First-principles data

MnNiAg2O4 [P2/m], start: HSE06 / DFT (HSE06) / HSE06 starting-point band gap for G0W0 1.43 eV
ilmenite-type TiMnO3, start: HSE06 / DFT (HSE06) / HSE06 starting-point band gap for G0W0 3.58 eV